DFT results

Task: estimate the r2SCAN+rVV10 result for a Zn adatom on Cu(100).
Answer: distance to the nearest Cu atom (at the easiest hop's saddle) 2.38 Å, height above the clean surface's outermost atom (at the easiest hop's saddle) 2.01 Å, Bader charge (at the easiest hop's saddle) 0.13 e and magnitude of its Hirshfeld spin moment (at the easiest hop's saddle) 0.00 μB